| crystal | case | functional | remark | O–H distance in the transition state, breaking bond [Å] | abs(ν_imag) at the TS, rigid slab [cm^-1] | q_Bader(ads) at the TS [e] | ΔE_ZPE‡ for the forward reaction [eV] |
|---|---|---|---|---|---|---|---|
| HCOOH(ads) → HCOO(ads) + H(ads) on Mo(321) at a CO precoverage of 9.0 nm⁻² | in-plane cell area 1.11 nm² | rev-vdW-DF2 | the layer has a lower arrangement that the search missed; the search may have missed a lower arrangement of the layer | 1.34 | 1289 | -0.36 | -0.17 |
| dissociation of adsorbed CHOH into adsorbed HCO and H on Ir(100) | - | rev-vdW-DF2 | - | 1.38 | 973 | 0.04 | -0.17 |